Calculated properties

Compound & Symmetry & Case & Method & Remark & Result \\
\hline
hexagonal Ga$_2$Cu$_3$Sc & #194 & neutral native Ga interstitial (Ga$_{\mathrm{i}}$), 36 atoms per supercell & HSE & - & density of states N(E) averaged over approximately E$_F$ ± 0.4 eV 0.257 states/eV per atom \\
Ru3Rh2CoAl6 & Immm & (001) surface, 6.3 Å film & HSE03 & - & work function Φ 4.73 eV \\
trigonal Al$_6$CoGe$_2$ & #157 & neutral Al on the Ge site (Al$_{\mathrm{Ge}}$), 27-atom supercell, referenced to the pure elements & DFT-LDA & doubtful: it includes the strain energy of another functional's geometry & formation energy 0.30 eV \\
tetragonal Au$_4$HfSc & #123 & - & r²SCAN & - & density of states N(E) averaged over approximately E$_F$ ± 0.2 eV 0.240 states/eV per atom \\
triclinic Y$_6$SbP$_2$S$_3$ & #2 & - & HSE12s & - & density of states N(E) averaged over approximately E$_F$ ± 0.4 eV 0.275 states/eV per atom \\
tetragonal Cu$_3$SbTe$_4$(1 0 0) & #121 & 15.1 Å slab & GGA-PBEsol & - & density of states N(E) averaged over approximately E$_F$ ± 0.2 eV 0.540 states/eV per atom \\
B1 ScN & - & Re incorporated on the Sc sublattice (Re$_{\mathrm{Sc}}$), doped with 6.25% rhenium & GGA-PBEsol & - & density of states N(E) averaged over approximately E$_F$ ± 0.4 eV 0.165 states/eV per atom; spin polarization near E$_F$ -0.43 %; total spin magnetic moment of the cell 1.967 μB; maximum local spin moment 0.740 μB \\
orthorhombic Rh$_3$Ir(1 1 0) & #47 & 10.9 Å slab & r²SCAN & - & γ$_{surf}$ 2.34 J m-2 \\